Within BEEF-vdW, a (11-20) slab of Ag<sub>3</sub>Cu<sub>2</sub>Al<sub>3</sub> [R3m] (film thickness 7.1 Å) (remark: doubtful) is found to have a density of states within about 0.2 eV of the Fermi energy of 0.336 states/eV per atom.